Task: estimate the PBEsol on rescaled r²SCAN geometries (VASP) result for B on Ga's site at the intrinsic stacking fault on (111) in GaP in F-43m (charge 0, relative to its site in the bulk) (remark: not checked against measurements).
Answer: site energy ΔE in a hexagonal (h) stacking environment, 0.4 Å from the centre of the planar defect towards the cation-terminated face 0.040 eV, site energy at 2.8 Å from the fault center toward the anion face (hexagonal stacking) 0.062 eV and segregation energy in a cubic-stacked layer 3.6 Å from the fault centre towards the cation face -0.010 eV

Q: What does HSE06 on r²SCAN geometries (VASP) give for Au interstitial at the (111) intrinsic stacking fault in Ge in Fd$\bar{3}$m (charge q = +1, vs. its ground-state bulk site) (remark: not checked against measurements; the reference site may not be converged)?
A: The E$_{site}$ at d = 0.0 Å from the fault center (next to 6 Ge) is -0.230 eV.

Q: What does RPBE on rescaled r²SCAN geometries (VASP) give for interstitial H at the intrinsic stacking fault on (111) in Al in Fm-3m (relative to its lowest site in the bulk) (remark: not checked against measurements)?
A: The E$_{site}$ at d = 1.9 Å from the fault center (next to 3 Al) is -0.030 eV and the E$_{site}$ at d = 4.1 Å from the fault center (next to 4 Al) is -0.030 eV.

Task: estimate the r²SCAN (VASP) result for one Sn atom replacing one Si atom at the (5,3)-type triple Shockley SF on (0001) in SiC in P6$_3$mc (4H structure, stacking in Zhdanov notation toward the Si-polar face, net charge 0, ΔE = E(site) − E(bulk h site)) (remark: not checked against measurements).
Answer: E$_{site}$ (cubic stacking, 0.9 Å from the fault midplane toward the anion face) 0.045 eV, site energy ΔE in a hexagonal (h) stacking environment, 1.6 Å from the centre of the planar defect towards the cation-terminated face -0.002 eV, E$_{site}$ (cubic stacking, 3.5 Å from the fault midplane toward the anion face) 0.042 eV, segregation energy in a cubic-stacked layer 4.1 Å from the fault centre towards the cation face 0.040 eV and E$_{site}$ (cubic stacking, 13.5 Å from the fault midplane toward the anion face) 0.043 eV

Q: What does HSE06 on r²SCAN geometries (VASP) give for Bi on Si's site at the intrinsic stacking fault on (111) in Si in Fd-3m (charge 0, with its carrier, as in a heavily doped crystal, relative to its site in the bulk) (remark: not checked against measurements; the cell has little or no gap)?
A: The E$_{seg}$ (hexagonal stacking, 0.4 Å from the fault midplane) is -0.104 eV and the E$_{seg}$ (hexagonal stacking, 2.8 Å from the fault midplane) is -0.021 eV.

Task: estimate the PBEsol on rescaled r²SCAN geometries (VASP) result for Tl_Ga at the (111) extrinsic stacking fault in GaAs in F$\bar{4}$3m (charge state 0, relative to its bulk site) (remark: not checked against measurements).
Answer: E$_{site}$ (cubic stacking, 1.2 Å from the fault midplane toward the anion face) 0.004 eV and site energy ΔE in a hexagonal (h) stacking environment, 2.0 Å from the centre of the planar defect towards the cation-terminated face -0.028 eV

Task: estimate the r²SCAN (VASP) result for interstitial Na at the intrinsic stacking fault on (111) in AlP in F-43m (charge +1, relative to its lowest site in the bulk on the polar fault's lower-energy side) (remark: not checked against measurements; uncertain by about 0.005 eV from the potential step across the fault).
Answer: relative energy of the site coordinated by 4 Al and 6 P atoms, 11.5 Å from the fault centre towards the anion-terminated face 0.070 eV and defect site energy at a distance of 11.5 Å from the central plane of the fault in the cation-face direction (coordination: 4 P) 0.060 eV